formula  symmetry  system  theory  remark  static dielectric constant  measured
KPS3  #71  -  r2SCAN  -  7.9  -
K2ScSbTe3S  Pm  -  r2SCAN  -  21.1  -
GaIrS  #31  -  PBEsol  doubtful  28.2  -
antifluorite Li2Te  Fm-3m  -1.5% biaxial strain in the (001) plane, other dimensions held  r2SCAN+D3(BJ)  -  7.4  -
B-V2O5  C2/c  +3% biaxial strain in the (010) plane  r2SCAN  -  133.6  unstrained V2O5 (Pmmn): static permittivity 13.84
Li3SbS4  P-43m  +1% biaxial strain in the (001) plane  r2SCAN  -  6.6  -
SrSe3  #7  -  r2SCAN  doubtful  11.1  -
MgAl2HfO6  R3  on the lattice of MgSc2HfO6  r2SCAN  -  26.1  -
ordered Cs1.5Rb0.5AuSb  #6  -  PBEsol  doubtful  13.1  -
ordered CaAs0.25P2.75  #1  under biaxial strain of +2% in the (100) plane  r2SCAN  -  18.2  -
double perovskite TaScBa2O6  #225  -  r2SCAN+D3(BJ)-ATM  -  36.4  -
boron sulfide (B2S3)  #36  uniaxial [100] strain of +1%, laterally clamped  r2SCAN+D3(BJ)  -  8.0  -